First-principles data

wurtzite AlN (space group P63mc), Be on Al's site next to Sc on Al's site, charge +1, spin 1, about C1 symmetry, nucleus: Sc with 4 N at 2.02 to 2.14 Å, part of the defect, 3.77 Å from the atom with the most spin; HSE06 hybrid DFT (remark: transition-metal guests' couplings missed their lab check); scandium-45 isotropic hyperfine constant 36.9 MHz; (A∥ − a_iso)/2 for the ⁴⁵Sc nucleus 13.7 MHz
ordered Hf0.5Zr0.5O2 (space group Pc), scandium incorporated on the hafnium sublattice paired with lanthanum incorporated on the zirconium sublattice, polar orthorhombic phase, Hf and Zr in alternate (001) planes, charge -1, spin 1/2, about C1 symmetry, nucleus: Sc with 7 O at 2.03 to 2.40 Å, part of the defect, 2.09 Å from the atom with the most spin; DD-PBE0 on HSE06 geometries (remark: transition-metal guests' couplings missed their lab check; this charge is never the stable one); scandium-45 isotropic hyperfine constant -15.4 MHz; (A∥ − a_iso)/2 for the ⁴⁵Sc nucleus 1.13 MHz
m-hafnia, scandium incorporated on the hafnium sublattice paired with sulfur incorporated on the oxygen sublattice, charge 0, spin 1/2, on the O site with 3 Hf at a mean 2.08 Å, about C1 symmetry, nucleus: Sc with 6 O at 2.06 to 2.39 Å and 1 S at 2.41 Å, part of the defect, 2.41 Å from the atom with the most spin; PBEsol on HSE06 geometries (remark: transition-metal guests' couplings missed their lab check; this charge is never the stable one); scandium-45 isotropic hyperfine constant 10.9 MHz; (A∥ − a_iso)/2 for the ⁴⁵Sc nucleus 4.97 MHz
4H-SiC (space group P63mc), Cl on C's site next to Sc on Si's site, 4H polytype, charge +1, spin 1/2, on the quasi-cubic site of C and the quasi-cubic site of Si, about Cs symmetry, nucleus: Sc with 4 C at 2.06 to 2.36 Å and 1 Cl at 2.49 Å, part of the defect, 4.11 Å from the atom with the most spin; DD-PBE0 on HSE06 geometries (remark: transition-metal guests' couplings missed their lab check); scandium-45 isotropic hyperfine constant 0.34 MHz; (A∥ − a_iso)/2 for the ⁴⁵Sc nucleus 0.54 MHz